First-principles data

B2 PdAl (110) (space group Pm$\bar{3}$m) | DFT-r2SCAN | work function: 4.8 eV
FeSi (110) (space group Pm$\bar{3}$m), NM calculation | DFT-r2SCAN | work function: 5.0 eV
Ni$_{2}$ZnGe$_{2}$ (11$\bar{2}$0) (space group P$\bar{3}$m1), NM calculation | DFT-r2SCAN | work function: 4.7 eV
Zr$_{2}$CoGe$_{2}$ (20$\bar{1}$) (space group C2/m) | DFT-r2SCAN | work function: 3.4 eV
Sb3Te (space group Cmcm), (021) surface | r2SCAN+rVV10 | work function: 4.5 eV
orthorhombic RuB$_{2}$ (100) | DFT-PBEsol | work function: 5.2 eV
Hf2Ga (space group I4/mcm), (312) surface | DFT-r2SCAN | work function: 4.0 eV
NbW (112) (space group Cmmm) | DFT-r2SCAN | work function: 4.2 eV
Nb$_{2}$Mo$_{3}$Ga$_{3}$ (11$\bar{2}$0) (space group P6$_{3}$/mcm) | DFT-r2SCAN | work function: 4.5 eV
beta-MgPd3 (space group Pm-3m), (110) surface | DFT-r2SCAN | work function: 4.5 eV
Sr$_{3}$Ga$_{5}$ (10$\bar{1}$4) (space group P6$_{3}$/mmc) | DFT-r2SCAN | work function: 3.1 eV
Ba$_{6}$RhPt$_{2}$ (102) (space group Pnnm) | DFT-r2SCAN | work function: 2.2 eV
TiMoRe$_{2}$ (311) (space group Fm$\bar{3}$m) | r2SCAN+rVV10 | work function: 4.0 eV
Sr$_{2}$Rh$_{2}$Zn (112) (space group Immm) | DFT-r2SCAN | work function: 3.1 eV
NdZn (space group Pm-3m), (110) surface | DFT-r2SCAN | work function: 3.2 eV
Sc6VO12 (space group R-3), (0001) surface | DFT-r2SCAN | work function: 6.6 eV